Simulation summary

When the (110) surface of Cs2KIrH6 (Fm-3m) (12.4 Å film) is calculated with r2SCAN, the E_vac − E_VBM is 3.41 eV.
When the (010) surface of Al2AsGaP2 (Imm2) (7.8-Å-thick slab) is calculated with rev-vdW-DF2, the E_vac − E_VBM is 5.63 eV.
We ran WC on the (110) surface of BrI2Na3 (I4/mmm) (15.7-Å-thick slab) and found that its E_vac − E_VBM is 6.13 eV.
When the (11-20) surface of EuRbS2 (R-3m) (8.3-Å-thick slab) is calculated with HSE06, the E_vac − E_VBM is 4.93 eV.
When the (001) surface of Ba2N3P (P-1) (12.5-Å-thick slab) is calculated with r2SCAN, the E_vac − E_VBM is 3.24 eV.
When the (110) surface of BaHfN4W (P2_1/m) (7.9-Å-thick slab) is calculated with TPSS, the E_vac − E_VBM is 3.72 eV.
When the (100) surface of orthorhombic perovskite lutetium cobaltite (10.8-Å-thick slab) is calculated with r2SCAN, the E_vac − E_VBM is 5.44 eV.
When the (11-20) surface of BrF2Rb (R-3m) (4.6-Å-thick slab) is calculated with N12, the E_vac − E_VBM is 6.31 eV.
We ran PBEsol on the (0001) surface of tin ditelluride (SnTe2) (P-3m1) (5.7-Å-thick slab) and found that its E_vac − E_VBM is 5.41 eV.
When the (100) surface of AsGaMg (C2) (3.7-Å-thick slab) is calculated with HSE12s, the E_vac − E_VBM is 4.52 eV.
When the (001) surface of IrPTe (P213) (6.0 Å film) is calculated with r2SCAN, the E_vac − E_VBM is 5.04 eV.
When the (110) surface of Cl2IRbSn (P-1) (4.6-Å-thick slab) is calculated with HSE06, the E_vac − E_VBM is 6.58 eV.
When the (100) surface of Tl2PtCl5Br (I4mm) (10.4 Å film) is calculated with r2SCAN, the E_vac − E_VBM is 7.13 eV.
When the (11-20) surface of BaPtTeO6 (P312) (10.5 Å film) is calculated with r2SCAN+rVV10 (remark: doubtful: the cells may differ in a second way, such as a distortion that only some of them made, so their differences needn't come from the stated change), the E_vac − E_VBM is 5.70 eV.
We ran PBEsol on the (100) surface of Pb4SnTe5 (I4/mmm) (9.1-Å-thick slab) and found that its E_vac − E_VBM is 4.54 eV.
When the (100) surface of Al3In2N5 (C2) (10.9-Å-thick slab) is calculated with HISS, the E_vac − E_VBM is 4.73 eV.
We ran AM05 on the (110) surface of Cs2AgFeCl6 (Fm-3m) (7.1 Å film) (remark: not the ground state) and found that its E_vac − E_VBM is 5.66 eV.
When the (100) surface of Pb2AuI7 (P-1) (8.6 Å film) is calculated with PBEsol+D3(BJ), the E_vac − E_VBM is 5.71 eV.
When the (010) surface of SrSnS2 (Cm) (8.8 Å film) is calculated with LDA, the E_vac − E_VBM is 3.98 eV.
When the (100) surface of MgO2Zn (P4/nmm) (4.5-Å-thick slab) is calculated with HSE06, the E_vac − E_VBM is 5.06 eV.
When the (11-20) surface of LiLuTe2 (P-3m1) (8.4 Å film) is calculated with TASK, the E_vac − E_VBM is 5.61 eV.
We ran r2SCAN on the (010) surface of As2Ca (P2_1/m) (5.7-Å-thick slab) and found that its E_vac − E_VBM is 3.83 eV.
When the (010) surface of AuCuF6 (P2_1/c) (5.5-Å-thick slab) is calculated with HSE06, the E_vac − E_VBM is 10.22 eV.
When substitutional Pb on the Sn site (Pb_{Sn}) (next to 4 S and 2 Se) in a sheet of HfS3Se3Sn2 (16.7% Pb substitution) is calculated with r2SCAN, the E_vac − E_VBM is 6.38 eV.